DFT results

compound, system, functional, plasma frequency ωp of the free electrons [eV]
B2 CuBe, "wavelength: 633, thickness: 10", "r2SCAN+rVV10, from the optical spectrum", 9.75